Calculated properties

| Crystal | Symmetry | Method | Mass density [g/cm³] | Energy relative to competing phases [meV per atom] | Atomization energy per atom [eV atom⁻¹] |
|---|---|---|---|---|---|
| Rb34Sr7S24 | P1 | DFT-r2SCAN | 2.95 | 43 | 3.11 |